Computed values

| Crystal | Symmetry | System | Functional | Remark | Result |
|---|---|---|---|---|---|
| Ti₂ZnO | No. 63 | (001) slab, d_slab = 10.3 Å | DFT-PBEsol | - | γ_surf 1.54 J m-2 |
| sinoite (Si₂N₂O) | - | Pt_{Si} defect, 1 in every 16 substituted | hybrid DFT (HSE06) | - | computed largest energy gap near the Fermi level 2.567 eV; computed E_LUMO − E_HOMO 2.021 eV |
| MgAgBi | F-43m | (110) surface, 16.4 Å film | MVS | - | vacuum work function 4.15 eV |
| BaBi₃ | No. 221 | (111) slab, d_slab = 11.7 Å | r2SCAN+rVV10 | doubtful: it includes the strain energy of another functional's geometry | γ_surf 0.45 J m-2 |